{"formula": "MnInCr4S8", "sg": "F-43m, No. 216", "case": "300 K", "xc": "DFT-r2SCAN", "remark": "metallic, and in good metals electrons carry most of the heat; the lattice part leaves out scattering by electrons, so may be too high", "lattice thermal conductivity [W m⁻¹ K⁻¹]": 9.7, "isotopically pure lattice thermal conductivity [W m⁻¹ K⁻¹]": 9.8, "lattice contribution to the thermal conductivity with 100 nm grains [W m⁻¹ K⁻¹]": 4.7, "lattice contribution to the thermal diffusivity [mm²/s]": 5.0, "volumetric heat capacity at constant volume [MJ/(m³ K)]": 1.95, "heat-capacity-weighted anharmonic linewidth (% of frequency)": 0.79}
{"formula": "Zn2P2S6", "sg": "R-3", "case": "at 300 K", "xc": "r2SCAN+rVV10", "a-axis lattice thermal conductivity [W m⁻¹ K⁻¹]": 1.6, "lattice thermal conductivity along [010] [W m⁻¹ K⁻¹]": 1.6, "κL along c [W m⁻¹ K⁻¹]": 1.2}
{"formula": "BaInP", "sg": "Pnma", "case": "at 300 K", "xc": "r2SCAN+rVV10", "lattice thermal conductivity [W m⁻¹ K⁻¹]": 3.3, "isotopically pure lattice thermal conductivity [W m⁻¹ K⁻¹]": 3.3, "lattice contribution to the thermal conductivity with 100 nm grains [W m⁻¹ K⁻¹]": 2.0, "lattice contribution to the thermal diffusivity [mm²/s]": 2.5, "volumetric heat capacity at constant volume [MJ/(m³ K)]": 1.33, "heat-capacity-weighted anharmonic linewidth (% of frequency)": 2.5}
{"formula": "Zn2InTaN4", "sg": "Pmn21", "case": "at 300 K", "xc": "DFT-r2SCAN", "a-axis lattice thermal conductivity [W m⁻¹ K⁻¹]": 36, "lattice thermal conductivity along [010] [W m⁻¹ K⁻¹]": 28, "κL along c [W m⁻¹ K⁻¹]": 33}
{"formula": "Cu3CrS4", "sg": "P-43m, No. 215", "case": "600 K", "xc": "DFT-r2SCAN", "remark": "metallic, and in good metals electrons carry most of the heat; the lattice part leaves out scattering by electrons, so may be too high", "lattice thermal conductivity [W m⁻¹ K⁻¹]": 3.7, "isotopically pure lattice thermal conductivity [W m⁻¹ K⁻¹]": 3.7, "lattice contribution to the thermal conductivity with 100 nm grains [W m⁻¹ K⁻¹]": 2.0, "lattice contribution to the thermal diffusivity [mm²/s]": 1.8, "volumetric heat capacity at constant volume [MJ/(m³ K)]": 2.06, "heat-capacity-weighted anharmonic linewidth (% of frequency)": 4.2}
{"formula": "CuCrHfS4", "sg": "Imma", "case": "at 600 K", "xc": "DFT-r2SCAN", "lattice thermal conductivity [W m⁻¹ K⁻¹]": 3.2, "isotopically pure lattice thermal conductivity [W m⁻¹ K⁻¹]": 3.2, "lattice contribution to the thermal conductivity with 100 nm grains [W m⁻¹ K⁻¹]": 2.0, "lattice contribution to the thermal diffusivity [mm²/s]": 1.5, "volumetric heat capacity at constant volume [MJ/(m³ K)]": 2.16, "heat-capacity-weighted anharmonic linewidth (% of frequency)": 4.1}
{"formula": "TaOF3", "sg": "Cmcm, No. 63", "case": "300 K", "xc": "r2SCAN+rVV10", "lattice thermal conductivity [W m⁻¹ K⁻¹]": 5.9, "isotopically pure lattice thermal conductivity [W m⁻¹ K⁻¹]": 5.9, "lattice contribution to the thermal conductivity with 100 nm grains [W m⁻¹ K⁻¹]": 5.1, "lattice contribution to the thermal diffusivity [mm²/s]": 2.3, "volumetric heat capacity at constant volume [MJ/(m³ K)]": 2.59, "heat-capacity-weighted anharmonic linewidth (% of frequency)": 3.2}
{"formula": "MgSiF6", "sg": "R-3", "case": "at 600 K", "xc": "DFT-r2SCAN", "lattice thermal conductivity [W m⁻¹ K⁻¹]": 3.3, "isotopically pure lattice thermal conductivity [W m⁻¹ K⁻¹]": 3.3, "lattice contribution to the thermal conductivity with 100 nm grains [W m⁻¹ K⁻¹]": 2.9, "lattice contribution to the thermal diffusivity [mm²/s]": 0.98, "volumetric heat capacity at constant volume [MJ/(m³ K)]": 3.38, "heat-capacity-weighted anharmonic linewidth (% of frequency)": 3.8}